Simulation summary

nonpolar layered hexagonal GaN in which the layers are held flat, calcium substitutes for 18.8% of the cations and 6.25% of the nitrogen sites are left empty to compensate, no applied stress, one SQS realization with cell contents Ga₃₉Ca₉N₄₅ / r²SCAN+rVV10 / unit-cell volume per cation site: 23.78 Å^3 / ratio of lattice constants c/a: 1.401
sphalerite-type Zn₀.₆₇Mg₀.₃₃O with La occupying 8.33% of the cation sublattice and compensating vacancies occupying 4.17% of it, no applied stress, one SQS realization with cell contents Zn₂₆Mg₁₆La₄O₄₈ / r²SCAN+rVV10 / unit-cell volume per cation site: 24.36 Å^3
antipolar orthorhombic (Pbca) HfO2 with Gd on 6.25% of the cation sites and compensating vacancies on 1.56% of the O sites, clamped to the polar phase's (111) plane at -1% biaxial strain, in its own lowest orientation, one quasi-random Hf30Gd2O63 cell / r²SCAN+rVV10 / unit-cell volume per cation site: 33.07 Å^3 / mean biaxial stress (tension positive): -3.6 GPa
layered hexagonal (held flat) GaN with As on 2.08% of the anion sites, supercell of Ga₄₈N₄₇As, σ_ij = 0 for all components / r²SCAN+rVV10 / unit-cell volume per cation site: 22.75 Å^3 / ratio of lattice constants c/a: 1.445
zincblende Al₀.₆₇Sc₀.₃₃N with 2.08% of the cations replaced by Hf and 2.08% of the anions by C, no applied stress, one SQS realization with cell contents Al₃₁Sc₁₆HfCN₄₇ / r²SCAN+rVV10 / unit-cell volume per cation site: 23.50 Å^3
orthorhombic antipolar HfO₂ (space group No. 61, Pbca) containing uncompensated oxygen vacancies on 3.12% of the O sublattice, Hf₃₂O₆₂ cell, energetically most favorable orientation of this phase when held to the polar phase's (001) plane at +2% equibiaxial strain / r²SCAN+rVV10 / unit-cell volume per cation site: 33.49 Å^3 / mean biaxial stress (tension positive): 8.1 GPa
wurtzite AlN with Zn on 8.33% of the cation sites and Hf on 8.33% of the cation sites, (0001) film at +3% biaxial strain, one quasi-random Al40Zn4Hf4N48 cell, lowest unconstrained path found for polarization reversal in 48 formula units / r²SCAN+rVV10 / transition-state cell volume normalized per cation site: 22.37 Å^3 / transition-state c/a ratio: 1.496 / computed energy band gap (at the transition state): 2.83 eV
zinc blende Zn₀.₆₇Mg₀.₃₃O doped with 4.17% Be on the cation sites, no applied stress, one SQS realization with cell contents Zn₃₀Mg₁₆Be₂O₄₈ / r²SCAN+rVV10 / unit-cell volume per cation site: 22.91 Å^3